Simulation summary

Formula; Symmetry; Case; Method; Q_Bader(Ag), lowest-energy state [e]; Ag magnetic moment in the lowest-energy configuration [μB]; Relaxation volume in the lowest-energy state [Å^3]; Shortest Ag–N interatomic distance in the most stable configuration [angstrom]; Shortest Ag–Al interatomic distance in the most stable configuration [angstrom]; Shortest Ag–Ti interatomic distance in the most stable configuration [angstrom]
TiAlN2; I4_1/amd; Ag diffusing interstitially, ordered phase of the alloy; r2SCAN; -0.13; 0.0; 28.0; 1.96; 2.20; 2.40